{"formula": "S substituting for Sc at the coincidence interface of Al3Sc(111) with N-terminated TiN(111)", "case": "one solute atom per 0.87 nm², matched at 1:4 surface cells, rotated by 0°, TiN strained by -3.4% and -3.4%", "xc": "r2SCAN", "remark": "not checked against measurements; an idealized interface, with no sites tried inside the TiN; the conductor would break within itself first", "bulk-to-free-surface segregation energy of a substitutional solute, bulk Al3Sc to Al3Sc fracture surface (negative ⇒ segregation favoured) [eV]": -2.11}